- a shorted capacitor of polar (Pca21) HfO2 (111) between Ru(0001) electrodes, 6 cation planes thick, hcp Ru strained to fit the film, abrupt single-domain model, polarization counted from cubic fluorite, with 1/2 O added and 1/2 H added for each outermost cation at its top interface, polarized away from the top interface: PBEsol on r²SCAN+rVV10 geometries (remark: not checked against measurements; includes any change in the interface's reconstruction) interface hydroxylation energy vs. O2 and H2 at 0 K, without corrections -2.74 eV per OH added